Simulation summary

germanium at the coincidence-lattice interface of copper (111) with the nitrogen-terminated (111) face of TiN (one solute atom per 0.66 nm², matched at 4:3 surface cells, rotated by 30°, TiN strained by -2.4% and -2.4%) was studied in RPBE (remark: the same calculation in r2SCAN missed its lab check; an idealized interface, with no sites tried inside the TiN), where its ΔW_sep per solute atom (Rice-Wang), solute on the Cu fracture surface, negative for embrittlement equals -0.67 eV.
The reaction MeSO3H → O3SMe* + H* (by O-H scission, opening one of the surface's Si-O bonds; MeSO3H = methanesulfonic acid) on SiOCH, modeled as methylated amorphous SiO2 with 2.8 Si-CH3 and 1.4 OH per nm² (1.45 nm² cell, gas at 10 Pa) was studied in transition-state theory on r2SCAN+rVV10 (remark: this method missed its lab check on sticking probabilities; one patch of a glass that a learned potential made; the product can fall back, so it assumes a further step that takes 1 s; the slab may have a lower form; with estimated vibrations), where its log10 of the net rate per site in s⁻¹ at 150 °C, for this reaction in the absence of competing ones equals -19.2, its log10 of the net rate per site in s⁻¹ at 250 °C, for this reaction in the absence of competing ones equals -18.3, its log10 of the net rate per site in s⁻¹ at 350 °C, for this reaction in the absence of competing ones equals -17.7 and its log10 of the net rate per site in s⁻¹ at 450 °C, for this reaction in the absence of competing ones equals -17.2.
the dissociation of adsorbed CHCHCHCHCHO into adsorbed CHCCHCHCHO and H on Mo(110) was studied in harmonic transition-state theory on r2SCAN+rVV10//rev-vdW-DF2 (remark: the same calculation in rev-vdW-DF2 missed its lab check on barriers), where its decadic logarithm of the forward rate coefficient in s⁻¹ at 200 °C equals 10.8, its decadic logarithm of the forward rate coefficient in s⁻¹ at 300 °C equals 11.3, its decadic logarithm of the forward rate coefficient in s⁻¹ at 400 °C equals 11.7 and its log10 of the reverse reaction rate per site in s⁻¹ at unit coverages and 300 °C equals 3.3.
Ta_ad on Si-terminated Ta2Si(211) (CuAl2 prototype) (top atoms shifted to the lowest form found in the cut's own cell) was studied in RPBE (remark: the same calculation in r2SCAN missed its lab check on pure metals' adatoms; a lower path may exist; this form of the face wouldn't be stable in equilibrium), where its E_m (⊥ [-111]) equals 2.20 eV and its activation energy for diffusion perpendicular to [-111] (formation + migration), stoichiometric crystal at 300 °C equals 2.95 eV.